Formula, Space group, Case, Theory, Remark, Result
Ru2Al3, I4/mmm, "interstitial F atom, most stable site, F next to 3 Al and 1 Ru, F taken from HF with release of H2", RPBE on rescaled r²SCAN geometries, not checked against measurements, heat of solution without zero-point correction 2.80 eV; solution energy E_sol with r²SCAN ZPE 2.75 eV
reaction iPr-amd* + HI* → HiPr-amd* + I* on Cu(111), -, "HiPr-amd: N,N'-diisopropylacetamidine, iPr-amd: N,N'-diisopropylacetamidinate", optB88-vdW//rev-vdW-DF2, "the same calculation in rev-vdW-DF2 missed its lab check; probably too high; no saddle, as the path falls straight to the products; the top lies below the separated reactants or products", energy barrier of the proposed pathway from the isolated adsorbed reactants -0.05 eV
SiHCl2* → SiCl2* + H* step on the Si-terminated IrSi(011) slab (axes b < a < c), -, -, optB88-vdW//rev-vdW-DF2, not checked against measurements, "surface reaction energy ΔE, each adsorbate in its own cell -0.28 eV"
O diffusion along the Σ13 (431)[-111] symmetric tilt grain boundary in bcc Mo, -, -, RPBE, the same calculation in r2SCAN missed its lab check, oxygen interstitial migration energy in the [-111] direction 0.72 eV; oxygen interstitial migration energy in the [2-57] direction 1.26 eV